We ran r2SCAN on an Ir-on-Co substitution (IrCo) in Nb3Co in Pm-3n, no. 223 (substitution level 1/8) and found that its unit cell dimension a is 5.071 Å, its mean dopant-site bond length (CN = 12) is 2.858 Å and its relative change in volume per atom is 0.764 %.
We ran HISS+SOC on the (11-20) surface plane of Li4CaSb2 in R-3m, no. 166 (9.3 Å slab) and found that its IP is 4.3 eV.